Simulation summary

Compound; Space group; Method; Theoretical minimum direct band gap [eV]
TiGeO4; Cmmm; GW (G0W0 from PBE); 2.671